{"compound": "Al3Sc", "space_group": "Pm-3m", "system": "L12 structure, under a constant hydrostatic tension of 2 GPa, in shear on (111) along [11-2], other stresses relaxed, stress and strain counted from the hydrostatic state", "method": "r²SCAN", "distance between the Al-Al neighbours that the load stretches most (at 14% shear strain) [Å]": 3.153, "distance between the Al-Al neighbours that the load stretches most (at 17.5% shear strain) [Å]": 3.223, "distance between the Al-Al neighbours that the load stretches most (at 21% shear strain) [Å]": 3.292, "distance between the Al-Al neighbours that the load stretches most (at 22.8% shear strain) [Å]": 3.326, "distance between the Al-Al neighbours that the load stretches most (at 24.5% shear strain) [Å]": 3.358}